Simulation summary

Formula; System; Theory; Remark; Result
amorphous InGaZnO4 with a low mass density of 5.24 g cm⁻³; "O atom (bonded to 1 In and 2 Ga; 3.40 Å from the defect) at an O vacancy holding two H (charge +2; as one H on metal and a hydroxyl; the missing O was bonded to 2 Ga and 1 Zn; nearest metals Ga at 1.9 Å, Ga at 1.9 Å, Zn at 2.6 Å, In at 3.6 Å and Ga at 3.8 Å)"; DFT (r2SCAN); "not checked against measurements; a learned potential made the glass; without the cell's charged background, about 0.2 eV higher per unit of positive charge; with the core hole its sign may differ"; "ΔEB(O 1s, initial state) with respect to the pristine-film O average 0.33 eV; change in the atom's initial-state O 1s binding energy on introducing the defect 0.26 eV"
amorphous In-Ga-Zn oxide (In:Ga:Zn = 1:1:2); "O atom (bonded to 3 In and 1 Zn; 2.23 Å from the defect) at an O vacancy holding two H (charge 0; as two H on metals; the missing O was bonded to 3 In and 1 Zn; nearest metals In at 2.1 Å, Zn at 2.3 Å, In at 2.5 Å, In at 2.6 Å and Zn at 3.4 Å)"; DFT (r2SCAN); "not checked against measurements; a learned potential made the glass; includes a lasting rearrangement of the glass; with the core hole its sign may differ"; "ΔEB(O 1s, initial state) with respect to the pristine-film O average -0.13 eV; change in the atom's initial-state O 1s binding energy on introducing the defect 0.07 eV"
amorphous phase of In-Ga-Zn-O with 4:2:3 cation stoichiometry; "O atom (bonded to 2 In and 2 Zn; 3.91 Å from the defect) at an O vacancy holding one H (charge -1; as H on metal; the missing O was bonded to 2 In and 2 Ga; nearest metals In at 1.5 Å, Zn at 1.7 Å, In at 2.3 Å, Ga at 2.8 Å and Ga at 3.7 Å)"; DFT (r2SCAN); "not checked against measurements; a learned potential made the glass; metals trap two of the electrons, and in HSE06 such forms are almost never as stable as charge +1; without the cell's charged background, about 0.2 eV higher per unit of positive charge; with the core hole its sign may differ"; "ΔEB(O 1s, initial state) with respect to the pristine-film O average -0.63 eV; change in the atom's initial-state O 1s binding energy on introducing the defect 0.05 eV"
amorphous phase of In-Ga-Zn-O with 3:2:1 cation stoichiometry; "O atom (of a hydroxyl; neighbours Ga at 1.85 Å (which has 4 O), Zn at 2.18 Å (5 O); H at 0.972 Å; 0.97 Å from the defect) at interstitial H (charge +1; as a hydroxyl; nearest metals Ga at 2.4 Å, Zn at 2.5 Å, Ga at 3.1 Å, In at 3.2 Å and Zn at 3.7 Å)"; DFT (r2SCAN); "not checked against measurements; a learned potential made the glass; without the cell's charged background, about 0.2 eV higher per unit of positive charge; with the core hole its sign may differ"; "ΔEB(O 1s, initial state) with respect to the pristine-film O average 0.94 eV; change in the atom's initial-state O 1s binding energy on introducing the defect 1.34 eV"
amorphous Ga-Zn oxide (Ga:Zn = 5:1); "O atom (bonded to 3 Ga; 4.00 Å from the defect) at an O vacancy (charge +2; the missing O was bonded to 3 Ga and 1 Zn; nearest metals Ga at 2.1 Å, Ga at 2.3 Å, Ga at 2.8 Å, Zn at 2.9 Å and Ga at 3.1 Å)"; DFT (r2SCAN); "not checked against measurements; a learned potential made the glass; includes a lasting rearrangement of the glass; without the cell's charged background, about 0.2 eV higher per unit of positive charge; with the core hole its sign may differ"; "ΔEB(O 1s, initial state) with respect to the pristine-film O average 0.54 eV; change in the atom's initial-state O 1s binding energy on introducing the defect 0.43 eV"
amorphous phase of In-Ga-Zn-O with 1:2:1 cation stoichiometry; O atom (neighbours Ga at 1.83 Å (which has 4 O), Zn at 1.89 Å (4 O), In at 2.05 Å (5 O)), non-defective cell, melt-quench realization 2; DFT (r2SCAN); "not checked against measurements; a learned potential made the glass"; ΔEB(O 1s, initial state) with respect to the pristine-film O average -0.06 eV
a-InZnO (In:Zn = 1:3); "O atom (bonded to 1 In and 3 Zn; 2.97 Å from the defect) at interstitial H (charge +1; as a hydroxyl; nearest metals Zn at 2.3 Å, Zn at 2.4 Å, Zn at 2.4 Å, Zn at 2.6 Å and Zn at 2.6 Å)"; DFT (r2SCAN); "not checked against measurements; a learned potential made the glass; without the cell's charged background, about 0.2 eV higher per unit of positive charge; with the core hole its sign may differ"; "ΔEB(O 1s, initial state) with respect to the pristine-film O average 0.03 eV; change in the atom's initial-state O 1s binding energy on introducing the defect 0.09 eV"
amorphous phase of In-Ga-Zn-O with 2:1:1 cation stoichiometry; "O atom (bonded to 2 In and 1 Ga; 2.93 Å from the defect) at an O vacancy (charge 0; the missing O was bonded to 1 In, 1 Ga and 1 Zn; nearest metals Ga at 1.5 Å, In at 1.9 Å, Zn at 2.5 Å, Ga at 3.4 Å and Zn at 3.5 Å)"; DFT (r2SCAN); "not checked against measurements; a learned potential made the glass; with the core hole its sign may differ"; "ΔEB(O 1s, initial state) with respect to the pristine-film O average -0.25 eV; change in the atom's initial-state O 1s binding energy on introducing the defect 0.04 eV"